DFT results

Nb6Al2InC3 (Cm) by BEEF-vdW → enthalpy of formation -0.51 eV atom⁻¹
TlSiS3 (P-31m), +1% biaxial strain in the (0001) plane by HISS → calculated band-gap energy 1.09 eV
2H-NbSe2 by GFN1-xTB (tight binding) → wavenumber of the lowest-lying optical phonon at the Brillouin zone centre (negative if imaginary) -32.66 1/cm
NbCr2C2 (R-3m) by DFT (PBEsol) → average volume per atom 10.3 Å³/atom
ordered Ta0.5Nb0.5Mo (C2/m) by HSE06 hybrid DFT → wavenumber of the lowest-lying optical phonon at the Brillouin zone centre (negative if imaginary) 148.8 1/cm
Pd3In (Pm-3m), +0.8% uniaxial strain along [110] by DFT (PBEsol) → average volume per atom 15.7 Å³/atom
ordered AlP0.5Sb0.5 (R3m), -1.5% biaxial strain in the (10-10) plane by CAM-B3LYP → calculated band-gap energy 3.63 eV
Cu7Al (P-6m2) by MS0 (remark: doubtful) → electronic density of states near the Fermi level (within about 0.2 eV) 0.239 states/eV per atom
MoIrNiZn (I-4m2) by DFT (PBEsol) → calculated band-gap energy 0.00 eV
Ta2VN3 (Cm) by DFT (PBEsol) → enthalpy of formation -1.32 eV atom⁻¹
LaZn2Ga3 (P6/mmm) by LAK → average volume per atom 19.8 Å³/atom
Zr2Sn (I4/mmm) by PET-OMat-S (machine-learned potential) → average volume per atom 22.6 Å³/atom
TiSn2O6 (P-31m) by HSE06+BSE → binding energy E_b of the lowest-energy direct exciton 0.727 eV, optical gap (lowest bright exciton) 3.631 eV, refractive index at λ = 589 nm from the Bethe–Salpeter equation 2.336
FrRbKNaOBr2 (Imm2) by DFT-LDA (remark: doubtful) → ε_∞ (isotropic average) 3.245, static refractive index n(0) averaged over directions 1.802
Mo3Au2 (I4/mmm), on the lattice of Ta3Au2 by r2SCAN meta-GGA → average nearest-neighbor distance 2.745 Å, mean Mo-site bond distance (CN = 14) 2.986 Å
ordered Sr0.25Ca0.75S (Cmmm) by BEEF-vdW (remark: doubtful) → m_e* 0.46 mₑ
Sn4ZnPbS2Te4 (Cm) by DFT (PBEsol) → wavenumber of the lowest-lying optical phonon at the Brillouin zone centre (negative if imaginary) 34.08 1/cm
ordered Cd0.2Mg0.2Zn0.6S0.2Te0.8 (Cm) by DFT-LDA (remark: doubtful: it includes the strain energy of another functional's geometry) → mixing enthalpy with respect to Imm2 CdZn4STe4 and Imm2 CdMg4STe4 13.43 meV per atom
weberite-type La3TaO7, -1% uniaxial strain along [100] by N12 → energy difference ΔE with respect to the unstrained lattice 0.870 meV per atom, stress along the uniaxial loading direction (positive for tension) -1.766 GPa
Co2N (Pnnm), +1.8% shear strain between [010] and [100] by HLE17 → electronic density of states near the Fermi level (within about 0.2 eV) 0.786 states/eV per atom
Cd3HgZn2Te6 (Cm), +3% biaxial strain in the (100) plane by r2SCAN meta-GGA → calculated band-gap energy 0.77 eV
TiNbMoRu (F-43m) by DFT (PBEsol) → electronic density of states near the Fermi level (within about 0.2 eV) 0.761 states/eV per atom, average electron speed at the Fermi level 4.116 10⁵ m/s, Voigt–Reuss–Hill shear modulus 98.01 GPa, Young's modulus E in the Hill approximation 257.3 GPa, elastic stiffness c11 409.2 GPa, elastic stiffness c12 138.8 GPa
ScZr2MgN (P4/mmm), on the lattice of ScZr2ZnN by DFT (PBEsol) → wavenumber of the lowest-lying optical phonon at the Brillouin zone centre (negative if imaginary) 189.5 1/cm
TlZrS2Cl (P21/m) by DFT (PBEsol) → enthalpy of formation -1.35 eV atom⁻¹